Calculated properties

formula	case	theory	remark	E_vac − E_CBM [eV]
Sn3CdO4	sheet, on the lattice of Sn3ZnO4	PBEsol	doubtful	3.88
Pb3ICl5	freestanding sheet	revPBE	doubtful	3.81
Ge2SSe	sheet, +1% biaxial strain in its plane	WC	-	3.43
SnSSe	freestanding sheet	r2SCAN	doubtful	5.43
zinc oxide (ZnO)	freestanding sheet, under an in-plane biaxial strain of +3%	PBE+D3	-	3.81
HfSSe	sheet	PBE+SOC	-	5.00
Mg2SiSe6S	freestanding sheet, under an in-plane biaxial strain of -1.5%	r2SCAN	doubtful: the cells may differ in a second way, such as a distortion that only some of them made, so their differences needn't come from the stated change	5.05
ordered GaSe0.5S0.5	freestanding sheet	PBE	doubtful	4.10
molybdenum disulfide (MoS2)	freestanding sheet	HSE06	-	4.06
ordered Cd0.5Zn0.5Cl2	freestanding sheet, under an in-plane biaxial strain of +1.2%	LDA	-	4.02
BiAsS3	freestanding sheet	TPSS	-	4.40
PbHgSe2	freestanding sheet	LDA	doubtful	5.33
germanium selenide (GeSe)	freestanding sheet, under an in-plane biaxial strain of -1%	LDA	doubtful	3.72
AsP	freestanding sheet	PBEsol	-	3.98
GeSb2Se2Te2	freestanding sheet, under an in-plane biaxial strain of +1.5%	PBEsol	doubtful	5.47
PbSn3O4	freestanding sheet	HSE06@PBE	doubtful	1.75
ScBiSb2Te6	freestanding sheet	PBEsol	doubtful	4.55
aluminum bromide (AlBr3)	freestanding sheet	PBEsol	-	2.96
GeSb2SeTe3	freestanding sheet	PW91	doubtful	4.66
BiSbTe3	freestanding sheet, under an in-plane biaxial strain of -1.5%	PBEsol	-	4.15
Y2Sb4Te9	freestanding sheet	PBEsol	-	4.18
ZnSnBr6	freestanding sheet, under an in-plane biaxial strain of +1%	PBEsol	-	5.04
manganese(II) bromide (MnBr2)	freestanding sheet	HSE06	not the ground state	3.11
HAlO2	freestanding sheet	revPBE	-	1.07